Computed values

We ran PBEsol on corundum-type In2O3 (R-3c) (-0.8% biaxial strain in the (0001) plane) and found that its E_strained − E_unstrained is 1.723 meV atom⁻¹ and its average in-plane stress (tensile positive) is -2.493 GPa.
When tetragonal Ge2 Mo1 Ni1 Pd2 (P-4m2, no. 115) is calculated with MACE-MPA-0 (machine-learned potential), the formation energy from the elements is -0.2 eV/atom.
We ran rev-vdW-DF2 on trigonal C2 Ge2 Si3 Sn1 (P3m1, no. 156) and found that its formation energy from the elements is 0.2 eV/atom.
When tetragonal Al5 Cu1 Ni3 Rh1 (P4mm, no. 99) is calculated with SevenNet-0 (machine-learned potential) (remark: without LO-TO splitting), the highest optical phonon frequency at Γ is 335 1/cm.
We ran BLYP+D3(BJ) on InAl2GaO6 (R3) and found that its electron band mass is 0.31 m_e.
When Zr4Mo5Fe3 (C2/m) (+1% uniaxial strain along [010]) is calculated with PBE, the mean atomic volume is 17 Å^3/atom.
When orthorhombic SnC (tin carbide) (Pmma, no. 51) is calculated with r2SCAN, the density is 6.010 g cm⁻³, the avg. NN distance rNN is 2.042 Å, the unit-cell parameter a is 3.129 Å, the length of lattice vector b is 3.508 Å, the c-axis lattice parameter is 13.16 Å and the mean radius of the first coordination shell around the tin site is 2.181 Å.
When tetragonal Ba1 Cu2 Se2 (I4/mmm, no. 139) is calculated with PET-OMat-S (machine-learned potential), the formation energy from the elements is -0.9 eV/atom.
When tetragonal In2 N5 Sc3 (I4/mmm, no. 139) (uniaxial [001] strain of +2.25%) is calculated with PBE, the calculated bandgap is 0.5 eV.
We ran PBE on GaAl3P2Sb2 (P-4m2) (+1% biaxial strain in the (001) plane) and found that its calculated bandgap is 0.8 eV.
We ran EAM (force field) on monoclinic Mo3 Ta1 W2 (Pm, no. 6) ([100] axis strained by +1.5%, remaining dimensions unchanged) and found that its E_strained − E_unstrained is 4.704 meV atom⁻¹ and its uniaxial normal stress (compression negative) is 6.130 GPa.
When Al3P2As (P3m1) is calculated with revPBE+D3(BJ), the mean atomic volume is 21 Å^3/atom.
We ran PBE on Mg2PCl (R3m) and found that its formation energy from the elements is -0.9 eV/atom.
We ran PBE on cubic Ag1 Br6 Cs2 Y1 (Fm-3m, no. 225) (remark: without LO-TO splitting) and found that its highest optical phonon frequency at Γ is 191 1/cm.
When Ge5C7 (Cm) (-2.25% biaxial strain in the (010) plane, other dimensions held) is calculated with PBEsol, the D(E) averaged from about 0.4 eV below to about 0.4 eV above EF is 0.158 states/eV per atom, the E_strained − E_unstrained is 7.732 meV atom⁻¹ and the average in-plane stress (tensile positive) is -4.822 GPa.
We ran SCAN on InAl3N4 (P3m1) (+2% biaxial strain in the (0001) plane) and found that its calculated bandgap is 1.7 eV.